DFT results

crystal & case & functional & remark & EB(Ir 4f7/2) (EF = 0, calibrated to one experimental line) [eV] & binding energy offset of the iridium 4f7/2 photoemission peak from the substrate's own peak [eV] & initial-state contribution to the substrate-referenced iridium 4f7/2 binding-energy shift [eV] & core-hole screening contribution to the Ir 4f7/2 BE shift relative to the substrate signal [eV] \\
\hline
pristine iridium (111) substrate & surface Ir atom (bonded to 9 Ir, and to W of the adsorbate; level with the adsorbate-free surface's top heavy atom) beside intact adsorbed WOCl4, adsorption density 0.98 nm⁻² & r2SCAN ΔSCF on r2SCAN+rVV10 geometries & its lab check passed, but had no case like this; partly dissociated, with a bond stretched by over 18%; at best metastable, as a reacted form is lower & 60.55 & -0.26 & -0.43 & 0.17 \\